[DFT (r2SCAN)] (110)-oriented Sc5AuAl4 surface (P4/mmm), 9.5 Å thick layer: mean nearest-neighbour distance = 2.885 Å, geometric slab thickness excluding atomic radii = 7.727 Å, shortest interatomic contact = 2.789 Å
[hybrid DFT (HSE06)] (010)-oriented Mg8Ag2In surface (Imm2), 14.2 Å thick layer (remark: doubtful: it includes the strain energy of another functional's geometry): E_surf = 0.75 J/m²
[hybrid DFT (HSE06)] Y5Bi4Te (I4/m), neutral Te-on-Y antisite (next to 4 Bi and 2 Te), 30-atom supercell (remark: doubtful): density of states N(E) averaged over approximately E_F ± 0.4 eV = 0.199 states/eV per atom
[DFT-PBEsol] La2Cu2O5 (Pbam), Gd substituting for La, 1 in 8: density of states N(E) averaged over approximately E_F ± 0.4 eV = 0.252 states/eV per atom, spin polarization ratio near the Fermi energy = 1.06 %, maximum local spin moment = 6.786 μB
[hybrid DFT (HSE06)] (11-20)-oriented HfTiNi2Si2 surface (R3m), 4.0 Å thick layer: EA = 3.41 eV
[DFT-PBEsol] FeCd6 (Cmcm): total magnetic moment per atom = 0.28 Bohr magnetons per atom
[vdW-DF-C09] Ru2Co3, (001)-oriented slab, slab thickness ca. 13 Å, Miller indices {110} in the underlying cubic lattice, Ir substitution at the outermost Ru positions: density of states N(E) averaged over approximately E_F ± 0.2 eV = 1.555 states/eV per atom, spin polarization ratio near the Fermi energy = -17.93 %, maximum local spin moment = 1.420 μB
[hybrid DFT (HSE06)] (10-10)-oriented Nb2RhAl3 surface (P63/mmc), 4.5 Å thick layer: density of states N(E) averaged over approximately E_F ± 0.2 eV = 0.721 states/eV per atom